Task: estimate the r²SCAN result for an O atom (bonded to 2 Ga and 1 Zn; 2.90 Å from the defect) at interstitial H (charge +1; as a hydroxyl; nearest metals Ga at 2.4 Å, Ga at 2.5 Å, Zn at 2.5 Å, Ga at 2.6 Å and Ga at 3.4 Å) in amorphous gallium zinc oxide with an atomic Ga:Zn ratio of 2:1 (remark: such values missed their lab check; a learned potential made the glass; includes a lasting rearrangement of the glass).
Answer: ¹⁷O NMR quadrupolar coupling parameter C_Q 6.38 MHz and EFG tensor asymmetry 0.50